First-principles data

| formula | space group | case | theory | specific surface energy [J m-2] |
|---|---|---|---|---|
| intermetallic RuCuAl2 | Cmme | (110) facet, 8.7 Å thick film | PET-OMAD-S (machine-learned potential) | 1.81 |